First-principles data

PET-OMat-S (machine-learned potential) gives the neutral Ni_{i} defect in Y4Ni3Bi8 [No. 115] (supercell size: 30 atoms, reference: pure elements) a formation energy of 0.04 eV.